Computed values

With r²SCAN, we obtain for gold substituting for platinum (Au_Pt) in BiInPt2Ti2 (Fdd2) (substituted fraction x = 1/8) a total spin magnetic moment of the cell of 1 μ_B and a maximum spin magnetic moment on a single atom of 0.829 μ_B. Calculations on a neutral vacant indium site (Va_In) (site 3 of 3) in Al2In3N3P2 (Cm) (supercell of 30 atoms) with LDA (remark: doubtful: the moment doesn't fit the electron count, so bands are partly filled on this k-mesh) yield a total spin magnetic moment of the cell of 0.832 μ_B and a maximum spin magnetic moment on a single atom of 0.243 μ_B.